DFT results

InAl4P4N (Imm2) / SOGGA11 / arithmetic mean of the Voigt and Reuss shear moduli: 40.52 GPa / Hill Young's modulus EH: 106.6 GPa / ν (Hill average): 0.316 / empirical Vickers hardness estimate: 6.118 GPa / isotropic aggregate VP: 6.922 km/s
Zr2VSi2 (zirconium vanadium silicide) (P4/mbm, no. 127) / PET-OMAD-S (machine-learned potential) / arithmetic mean of the Voigt and Reuss shear moduli: 80.01 GPa / Hill Young's modulus EH: 202.5 GPa / single-crystal elastic constant C11: 217.8 GPa / single-crystal elastic constant C12: 123.7 GPa / single-crystal elastic constant C13: 100.0 GPa / single-crystal elastic constant C33: 213.1 GPa